Computed values

According to PBE+D3, the (0001) surface of corundum-type In2O3 (R-3c) (9.7 Å film) has a surface energy γ of 1.33 J/m^2.
At the PET-OMat-S (machine-learned potential) level, a (010) slab of NiPdGe<sub>2</sub> (P2<sub>1</sub>/m, monoclinic) (7.1 Å film) shows a surface energy γ of 1.12 J/m^2.